Formula & Case & Theory & Remark & Result \\
\hline
bare α-Al2O3(0001) & C atom (bonded to 3 H and C; 2.9 Å above the adsorbate-free surface's top heavy atom) of intact adsorbed AlEt3, coverage 0.73 per nm² & HSE06 ΔSCF on r2SCAN+rVV10 geometries & its lab check passed, but had no case like this; at best metastable, as a reacted form is lower & carbon 1s ionisation energy referred to the adsorbate-free surface's vacuum level after calibration against a single measured line 289.70 eV \\
bare Ru(0001) & C atom (bonded to H and 2 C, and to Ru of the surface; one of 3 alike) of intact adsorbed aniline, coverage 0.99 per nm² & r2SCAN ΔSCF on r2SCAN+rVV10 geometries & its lab check passed, but had no case like this & Fermi-referenced C 1s XPS binding energy calibrated to a single measured peak 284.55 eV \\
clean Cu(111) surface & C atom (in C3H9Si; bonded to 3 H and Si; one of 3 alike) of the adsorbed product of the step SiMe3(NMe2) → SiMe3* + NMe2*, coverage = 1.14/nm2 & r2SCAN ΔSCF on r2SCAN+rVV10 geometries & its lab check passed, but had no case like this; the product may have lower forms & Fermi-referenced C 1s XPS binding energy calibrated to a single measured peak 283.67 eV \\
pristine (0001) facet of hexagonal-phase La$_{2}$O$_{3}$ & C atom (in C3H9Si; bonded to 3 H and Si, and to La of the surface) of the adsorbed product of the step SiMe3(NMe2) → SiMe3* + NMe2*, coverage = 0.83/nm2 & r2SCAN ΔSCF on r2SCAN+rVV10 geometries & its lab check passed, but had no case like this; the product may have lower forms; a little less sure, as it converged slowly & carbon 1s ionisation energy referred to the adsorbate-free surface's vacuum level after calibration against a single measured line 288.87 eV \\
clean Co(0001) surface & C atom (bonded to F and 2 C, and to 2 Co of the surface) of intact adsorbed hexafluorobutadiene, coverage = 1.19/nm2 & RPBE ΔSCF on r2SCAN+rVV10 geometries & its lab check passed, but had no case like this & Fermi-referenced C 1s XPS binding energy calibrated to a single measured peak 286.40 eV \\
(101)-oriented α-cristobalite SiO$_{2}$ with a single-silanol surface concentration of 4.9 × 10¹⁴ cm⁻² & C atom (in a molecule with no bond to the surface; bonded to 3 H and Si; one of 3 alike) of intact adsorbed SiMe3(NMe2), coverage = 0.61/nm2 & PBEsol ΔSCF on r2SCAN+rVV10 geometries & its lab check passed, but had no case like this & carbon 1s ionisation energy referred to the adsorbate-free surface's vacuum level after calibration against a single measured line 289.68 eV \\
clean Rh(111) surface & C atom (bonded to 3 C and Ru; C-C 1.43 to 1.49 Å, C-Ru 2.21 Å) of intact adsorbed Ru(EtCp)2, coverage = 1.01/nm2 & r2SCAN ΔSCF on r2SCAN+rVV10 geometries & its lab check passed, but had no case like this; partly dissociated, with a bond stretched by over 18% & Fermi-referenced C 1s XPS binding energy calibrated to a single measured peak 284.70 eV \\
clean Ir(111) surface & C atom (bonded to 3 H and N; one of 8 alike) of intact adsorbed Sn(NMe2)4, coverage = 0.98/nm2 & RPBE ΔSCF on r2SCAN+rVV10 geometries & its lab check passed, but had no case like this; partly dissociated, with a bond stretched by over 18%; at best metastable, as a reacted form is lower; a charge-transfer final state, so the main line may lie higher & Fermi-referenced C 1s XPS binding energy calibrated to a single measured peak 285.05 eV \\
β-Si$_{3}$N$_{4}$ (0001) with surface densities of 6.0 nm⁻² for NH$_{2}$ and 6.0 nm⁻² for NH & C atom (bonded to O and 2 C) of intact adsorbed hexafluoroacetylacetone (enol), coverage = 0.67/nm2 & PBEsol ΔSCF on r2SCAN+rVV10 geometries & its lab check passed, but had no case like this; at best metastable, as a reacted form is lower & carbon 1s ionisation energy referred to the adsorbate-free surface's vacuum level after calibration against a single measured line 290.14 eV \\
amorphous HfO$_{2}$ with 6.7 OH groups/nm² & C atom (bonded to 3 H and N; one of 4 alike) of intact adsorbed SiMe2(NMe2)2, coverage = 0.84/nm2 & PBEsol ΔSCF on r2SCAN+rVV10 geometries & its lab check passed, but had no case like this; one small patch, and a learned potential made the glass & carbon 1s ionisation energy referred to the adsorbate-free surface's vacuum level after calibration against a single measured line 289.82 eV \\
bare C54-TiSi2(001) & C atom (bonded to 3 H and C; C-C 1.50 Å) of intact adsorbed acetylacetone (enol), coverage 0.64 per nm² & PBEsol ΔSCF on r2SCAN+rVV10 geometries & its lab check passed, but had no case like this; the thin slab distorts; the surface is metastable, as it has a lower form; the hole is probably overscreened in this small cell; a charge-transfer final state, so the main line may lie higher & Fermi-referenced C 1s XPS binding energy calibrated to a single measured peak 285.68 eV \\
bare TiN(100) & C atom (in C2H6N; bonded to 3 H and N; one of 2 alike) of the adsorbed product of the step HfCp(NMe2)3 → Hf(C5H5)(NMe2)2* + NMe2*, coverage 0.86 per nm² & RPBE ΔSCF on r2SCAN+rVV10 geometries & its lab check passed, but had no case like this; the program warned about the relaxation's electronic state; the product may have lower forms; the hole is probably overscreened in this small cell & Fermi-referenced C 1s XPS binding energy calibrated to a single measured peak 286.13 eV \\
gaseous isopropoxodimethylaluminium dimer ([AlMe2(OiPr)]2) & C atom (bonded to 3 H and Al; one of 4 alike), isolated molecule & HSE06 ΔSCF on r2SCAN+rVV10 geometries & its lab check passed, but lacked some of these elements & vacuum-referenced C 1s core-level binding energy calibrated against one experimental peak 288.95 eV; ΔBE(C 1s) vs. gas-phase CH$_{4}$ (reference C bonded to 4 H) -1.89 eV \\
Si(100)-(2×1), with one H on each dimer atom & C atom (in C3H9Si; bonded to 3 H and Si; one of 3 alike) of the adsorbed product of the step Si-H* + SiMe3(NMe2) → Si-SiMe3* + HNMe2, coverage 0.85 per nm² & HSE06 ΔSCF on r2SCAN+rVV10 geometries & its lab check passed, but had no case like this; the product may have lower forms & carbon 1s ionisation energy referred to the adsorbate-free surface's vacuum level after calibration against a single measured line 288.68 eV \\
clean ($\bar{1}$11)-oriented monoclinic ZrO$_{2}$ surface & C atom (bonded to 3 H and Si; one of 6 alike) of intact adsorbed SiMe3(NHSiMe3), coverage = 0.75/nm2 & HSE06 ΔSCF on r2SCAN+rVV10 geometries & its lab check passed, but had no case like this; at best metastable, as a reacted form is lower & carbon 1s ionisation energy referred to the adsorbate-free surface's vacuum level after calibration against a single measured line 289.64 eV \\
clean (100) facet of the cubic polymorph of TaN (distorted structure) & C atom (bonded to 3 H and N; one of 4 alike) of intact adsorbed SiMe2(NMe2)2, coverage = 0.65/nm2 & RPBE ΔSCF on r2SCAN+rVV10 geometries & its lab check passed, but had no case like this; the thin slab distorts; the surface is metastable, as it has a lower form; partly dissociated, with a bond stretched by over 18%; the slab is probably too thin, so it may be 0.4 eV off; the hole is probably overscreened in this small cell & Fermi-referenced C 1s XPS binding energy calibrated to a single measured peak 286.22 eV \\